## clean W(110) vs. a-Si3N4 bearing 4.3 NH2/nm² and 4.3 NH/nm², initial uptake of Mo(CO)6 after the inhibitor butyltrihydroxysilane (100 Pa; a layer with a one-molecule gap in each cell wherever it stays), precursor at 10 Pa
transition-state theory on optB88-vdW//r2SCAN+rVV10 (no better than guessing on published processes) results
remark: r2SCAN+rVV10 missed its lab check on sticking probabilities; first steps on ideal surfaces, not a film's selectivity; one patch of a glass that a learned potential made; the limits are for a further step that takes 1 s or no time; the slab has a lower form; this approach missed its lab check on selectivity; uptake on Si3N4 may be too high; uptake on W(110) is rough
lower limit of log10 of the uptake-rate ratio W(110)/Si3N4 at 150 °C: -22.6
lower limit of log10 of the uptake-rate ratio W(110)/Si3N4 at 250 °C: -18.6
lower limit of log10 of the uptake-rate ratio W(110)/Si3N4 at 350 °C: -15.9
upper limit of log10(R_W(110)/R_Si3N4) for uptake at 150 °C: -20.0
upper limit of log10(R_W(110)/R_Si3N4) for uptake at 250 °C: -16.5
upper limit of log10(R_W(110)/R_Si3N4) for uptake at 350 °C: -14.1